DFT results

Within r2SCAN meta-GGA, Fe2TaGe (Fm-3m) is found to have a largest atomic moment of 1.60 μB, a magnetisation of 0.00 T, a size of the spin polarisation at Fermi level of 0.00 % and a lead of parallel spins over the best other order of -143 meV per magnetic atom.
Within r2SCAN+rVV10, orthorhombic Na₃OSb (110) (#36) is found to have a surface energy of 0.48 J/m².